Calculated properties

NiAl [Pm-3m, No. 221], freestanding (111) thin film (t = 1.07 nm), 13 atomic layers, both faces Al-terminated
functional: PBEsol on rescaled r²SCAN geometries
density of states at the Fermi level: 0.268 states/(eV atom)

Rh [Fm-3m, No. 225], freestanding (111) thin film (t = 1.76 nm), 8 atomic layers, with 8 O atoms/nm² adsorbed in an ordered layer on the top face
functional: RPBE on rescaled r²SCAN geometries
remark: functionals differ widely on its moments
electronic density of states D(E_F) per atom of the conducting material: 1.54 states/(eV atom)

RuAl [Pm-3m, No. 221], unsupported nanowire of diameter 0.8 nm with its axis along [110], made, 16 atoms per repeat, as Al8Ru8
functional: PBEsol on rescaled r²SCAN geometries
density of states at the Fermi level: 1.26 states/(eV atom)

IrSi [Pnma], free-standing 0.83 nm thick (100) film, 9 atomic layers, both faces Si-terminated and cut 1.00 Å above the next Ir layer
functional: RPBE on rescaled r²SCAN geometries
density of states at the Fermi level: 0.561 states/(eV atom)

CoSi2 [Fm-3m, No. 225], freestanding (111) thin film (t = 1.23 nm), 12 atomic layers, both faces Si-terminated and cut 0.77 Å above the next Co layer
functional: RPBE on rescaled r²SCAN geometries
density of states at the Fermi level: 0.641 states/(eV atom)

PtSi [Pnma, No. 62], unsupported nanowire of diameter 0.46 nm with its axis along [010], made, 4 atoms per repeat, as Pt2Si2
functional: PBEsol on rescaled r²SCAN geometries
remark: the relaxation wasn't fully converged; functionals differ widely on its moments; its moments gain little, and may vanish with more k-points; another spin state competes
density of states at the Fermi level: 1.70 states/(eV atom)

Al3Sc [Pm-3m, No. 221], O atoms randomly occupying interstitial sites, 2.9 per 100 lattice sites
functional: r²SCAN on PBEsol geometries
density of states at the Fermi level: 0.31 states/(eV atom)

Ru [P6_3/mmc, No. 194], B atoms randomly occupying interstitial sites, 3.1 per 100 lattice sites
functional: PBEsol
density of states at the Fermi level: 0.83 states/(eV atom)

Ir [Fm-3m], free-standing 0.67 nm thick (111) film, 3 atomic layers, with 7.8 Cl atoms/nm² adsorbed in an ordered layer on the top face
functional: RPBE on rescaled r²SCAN geometries
electronic density of states D(E_F) per atom of the conducting material: 1.23 states/(eV atom)

W [Im-3m], randomly placed Al atoms on W sites, 3.0 per 100 lattice sites
functional: PBEsol
density of states at the Fermi level: 0.42 states/(eV atom)

NiSi [Pnma, No. 62], unsupported nanowire of diameter 0.42 nm with its axis along [100], made, 6 atoms per repeat, as Ni3Si3
functional: PBEsol on rescaled r²SCAN geometries
remark: partly reconstructed from the ideal cut
Fermi-level density of states D(E_F) after broadening (E_F lying in the energy gap): 0.0632 states/(eV atom)

IrAl [Pm-3m, No. 221], freestanding (111) thin film (t = 0.43 nm), 5 atomic layers, both faces Al-terminated
functional: PBEsol + non-self-consistent spin-orbit coupling on rescaled r²SCAN geometries
density of states at the Fermi level: 0.990 states/(eV atom)

RhAl [Pm-3m, No. 221], freestanding (110) thin film (t = 1.05 nm), 5 atomic layers, with 8 F atoms/nm² adsorbed in an ordered layer on the top face
functional: PBEsol on rescaled r²SCAN geometries
electronic density of states D(E_F) per atom of the conducting material: 0.350 states/(eV atom)

ZrSi2 [Cmcm, No. 63], random vacancies on the Zr sublattice, 2.9 per 100 lattice sites, or 9% of the Zr sites
functional: LDA on PBEsol geometries
density of states at the Fermi level: 0.23 states/(eV atom)